Computed values

## initially bare monoclinic WO₃ (001) surface after exchanging 3.7 O nm⁻² for 2 F apiece, 1.08 nm² cell
r²SCAN+rVV10 results
remark: a rebuilt layer, which a real surface needn't reach; from a provisional projection
mean F-W ICOHP (added F bonded to 1 W): -6.71 eV
mean F-W bond order ICOBI (added F bonded to 1 W): 0.78